DFT results

double perovskite Ba2MgMoO6 | an optimally tuned hybrid (PBE-based, with a spin-orbit correction) | calculated energy difference ΔEg between the smallest direct and fundamental band gaps using the optimally tuned (OT) hybrid 0.06 eV
Cs2RbFeF6 in Fm-3m | r2SCAN+U | E_form -2.95 eV per atom
PdAg15H2 in I4/mmm | r2SCAN | formation energy with respect to competing phases 43 meV atom⁻¹ | density of states at the Fermi energy 0.25 per eV per atom
Lu3ScPb2Te2 in R3m | linear response in PBEsol | electron-phonon coupling parameter λel-ph 0.18
LaBrCl2 in P21/m | r2SCAN+rVV10 | calculated VBM–CBM gap 3.97 eV
K2GeCl4F2 in C2/m | DD-r2SCANH with spin-orbit coupling | calculated VBM–CBM gap 6.88 eV
Yb2NiAg2Zn4 in Cm | r2SCAN | mass per unit volume 9.48 g/cm3 | formation energy with respect to competing phases 26 meV atom⁻¹ | E_coh 2.56 eV per atom | density of states at the Fermi energy 0.77 per eV per atom
K3Sc2V3O12 in C2/c | r2SCAN | average volume per atom 14.3 Å³ per atom
BiNiNbO5 in Pm | r2SCAN+rVV10 | net spin moment 0.00 μB per atom
CaYN3 in Cm | r2SCAN | maximum local magnetic moment 0.24 μB | saturation magnetisation μ_0M_s 0.00 T | energy advantage of parallel spin alignment over the best alternative arrangement -47 meV per magnetic atom
La2NCl3 in Ibam | r2SCAN | net spin moment 0.00 μB per atom
BaSiN2 in Cmce | r2SCAN | mass per unit volume 5.27 g/cm3 | formation energy with respect to competing phases -133 meV atom⁻¹ | E_coh 5.44 eV per atom